DFT results

Formula & Symmetry & Theory & Result \\
\hline
tetragonal diindium pentatelluride & I4/m & MACE-MPA-0 (machine-learned potential) & shear modulus (Hill average) 11.34 GPa; Young's modulus (Hill average) 26.26 GPa; elastic constant C11 24.41 GPa; elastic constant C12 -1.85 GPa; elastic constant C13 9.41 GPa; elastic constant C33 46.52 GPa \\
orthorhombic CoCuInSb & Pmn2_1 & SevenNet-l3i5 (machine-learned potential) & shear modulus (Hill average) 20.79 GPa; Young's modulus (Hill average) 58.19 GPa; Poisson's ratio (Hill average) 0.399 \\